Task: estimate the hybrid DFT (HSE06) result for HfAuCuZn in F-43m.
Answer: ΔHf -0.33 eV/atom

Task: estimate the vdW-DF2 result for Ta2Nb4Mo3W3 in I4/mmm (remark: doubtful: it includes the strain energy of another functional's geometry).
Answer: ΔHf -0.05 eV/atom

Q: What does DFT-PBEsol give for MgTa2Se6 in Imm2?
A: The ΔHf is -0.61 eV/atom.

Task: estimate the DFT-PBEsol result for VTi3C4 in I4/mmm.
Answer: ΔHf -0.83 eV/atom

Task: estimate the DFT (LDA) result for Ga2AlTe3 in C2/m (remark: doubtful: it includes the strain energy of another functional's geometry).
Answer: ΔHf -0.32 eV/atom

Task: estimate the r²SCAN+rVV10 result for W2SnSe3S2Te in Cm.
Answer: ΔHf -0.39 eV/atom

Task: estimate the hybrid DFT (HSE06) result for Mg3BeSe2Te2 in R3m.
Answer: ΔHf -1.04 eV/atom

Task: estimate the PET-MAD-S 1.6 (machine-learned potential) result for KCaSb in P4/nmm.
Answer: ΔHf -1.00 eV/atom

Q: What does DFT-PBEsol give for CsRbPb2STe2 in Cm?
A: The ΔHf is -0.66 eV/atom.

Q: What does PBEsol+SOC give for SrPt2ZnMg in I-4m2 (remark: doubtful: it includes the strain energy of another functional's geometry)?
A: The ΔHf is -0.64 eV/atom.

Task: estimate the DFT (LDA) result for Ga7P2As2Sb3 in R3m (remark: doubtful: it includes the strain energy of another functional's geometry).
Answer: ΔHf -0.20 eV/atom

Task: estimate the BEEF-vdW result for LaRuCoAs2 in I-4m2.
Answer: ΔHf -0.70 eV/atom